Computed values

PBEsol+D3(BJ) predicts that Li2NaSe9 (Imm2) (remark: doubtful: it includes the strain energy of another functional's geometry) has an enthalpy of formation of -0.34 eV atom⁻¹.
EAM (force field) gives TiPd7 (I4/mmm) (+2.4% biaxial strain in the (100) plane) an E_strain of 4.867 meV per atom and an average in-plane normal stress (+ tensile, − compressive) of 1.885 GPa.